{"formula": "Ru(0001) on ZrO2(100) (polar orthorhombic hafnia structure)", "xc": "r²SCAN+rVV10 with HSE06 band edges", "n-SBH [eV]": 1.72}
{"formula": "V₃B₂(100) on CaSc₂O₄(100)", "xc": "r²SCAN+rVV10 with HSE06 band edges", "remark": "this method failed a lab check: a barrier's change between two metals on one substrate", "n-SBH [eV]": 1.31, "p-SBH [eV]": 3.88}